r2SCAN meta-GGA run on tetragonal Rh₂LaH₄ (space group I4₁/a, no. 88) finished: total magnetic moment per atom = 0.0 μB/atom
r2SCAN+rVV10 run on Zr3O5Te (space group Pmmn) finished: total magnetic moment per atom = 0.0 μB/atom
r2SCAN+D4 run on monoclinic NbTiO₄ (space group C2/m, no. 12) finished: theoretical minimum direct band gap = 0.11 eV
r2SCAN meta-GGA run on CaMn2C2 (space group I4/mmm) finished: total magnetic moment per atom = 0.0 μB/atom